Computed values

## strontium orthostannate (Sr₂SnO₄) (space group P4₂/ncm, No. 138), Ru_Sn center, 1 in 4
DD-r2SCANH results
theoretical gap between filled and empty levels: 3.503 eV
net spin moment of the cell: 2 μB
largest spin moment on one atom: 1.356 μB